DFT results

* monoclinic VSnSe4 (space group Pc): MACE-MPA-0 (machine-learned potential) lowest zone-center optical phonon frequency (negative if imaginary) 35.20 cm-1
* carbon, two-dimensional structure, -1% in-plane uniaxial strain perpendicular to the shortest lattice vector: AIREBO (force field) lowest zone-center optical phonon frequency (negative if imaginary) 516.2 cm-1
* Pt2PdIrSi4 (space group Pm): PET-OMat-S (machine-learned potential) lowest zone-center optical phonon frequency (negative if imaginary) 49.95 cm-1
* rutile SnO2 (space group P42/mnm), +3% biaxial strain in the (001) plane: RPBE lowest zone-center optical phonon frequency (negative if imaginary) 130.7 cm-1